Calculated properties

According to PW91, Mg3ZnS4 (P3m1) has a V/N of 22.6 Å^3/atom.

At the PBEsol level, Ga3P2N (Cmc21) shows a V/N of 16.7 Å^3/atom.

According to PET-OMat-S (machine-learned potential), CuHf (Pm-3m) has a G_VRH of 29.14 GPa, a VRH-averaged elastic modulus E of 81.06 GPa, a single-crystal elastic constant C11 of 143.1 GPa, a single-crystal elastic constant C12 of 114.3 GPa, a single-crystal elastic constant C44 of 46.49 GPa and a Poisson's ratio (Voigt–Reuss–Hill average) of 0.391.

According to TPSS, NbW (I41/amd) (-3% biaxial strain in the (110) plane) (remark: doubtful: it includes the strain energy of another functional's geometry) has an energy difference ΔE with respect to the unstrained lattice of 28.57 meV/atom.

At the PBE level, ZrH2 (Fm-3m) (on the lattice of TiH2) shows an average nearest-neighbor distance of 1.914 Å and a mean distance d_avg of the 8 nearest atoms from the Zr site of 1.914 Å.

According to PBEsol, BaPbZr2O6 (Pmm2) (remark: doubtful) has a hole effective mass mh* harmonically averaged over directions of 1.697 m_0.

According to LDA, MnCoNi6 (P4/mmm) has a total magnetic moment per atom of 1.08 Bohr magnetons per atom.

At the r²SCAN level, MgZnHgTe3 (Imm2) (+2% biaxial strain in the (001) plane, other dimensions held) shows a calculated bandgap of 0.99 eV.